{"compound": "a free-standing (112) film of 8 cation layers cut from tetragonal (P42/nmc) ZrO2", "system": "indexed on a 3.6 × 3.6 × 5.2 Å cell, with 2 H2O taken up on each face per 37 Å² cell", "method": "r2SCAN+rVV10", "remark": "the same calculation in HSE06 missed its lab check; it may have no barrier to the lower form; sensitive to the arrangement of H; only metastable; the k-mesh can miss a band edge", "ionization energy from the bulk VBM averaged over both surfaces [eV]": 6.98}
{"compound": "free-standing (010) slab of antipolar orthorhombic (Pbca) Hf0.5Zr0.5O2 with 6 cation layers", "system": "indexed on a 10.0 × 5.2 × 5.1 Å cell, Hf and Zr in alternate planes, in-plane lattice relaxed, with areas as cut, bare", "method": "r2SCAN+rVV10", "remark": "the same calculation in HSE06 missed its lab check; the k-mesh can miss a band edge", "ionisation potential from the bulk valence band maximum at the higher-vacuum-level face [eV]": 9.11, "IP (bulk VBM, lower-vacuum-level side) [eV]": 8.27}
{"compound": "free-standing (100) slab of monoclinic (P21/c) HfO2 with 6 cation layers", "system": "1-by-2 cell, both faces clean", "method": "r2SCAN+rVV10", "remark": "not checked against measurements; the k-mesh can miss a band edge", "ionisation energy (mean of both faces) [eV]": 7.56, "average electron affinity (EA) of the top and bottom surfaces [eV]": 3.37, "computed E_gap (counting any surface states) [eV]": 4.19}
{"compound": "free-standing (-111) slab of monoclinic (P21/c) HfO2 with 6 cation layers", "system": "bare, doped with 1 Ti for Hf per 44 Å² cell, dopants in the outermost cation layer", "method": "one-shot HSE06 on r2SCAN+rVV10 orbitals and geometries", "remark": "not checked against measurements; the k-mesh can miss a band edge", "depth of the valence band maximum below the vacuum level of the face near the dopants [eV]": 7.75, "ionisation energy of the far face [eV]": 7.60, "E_EA at the dopant-side face [eV]": 2.67, "electron affinity of the far surface [eV]": 2.51, "computed E_gap (counting any surface states) [eV]": 5.09}